Calculated properties

MnTe (space group P63/mmc), +2% biaxial strain in the (11-20) plane by DFT (PBE) => magnetization M 0.00 μ_B/atom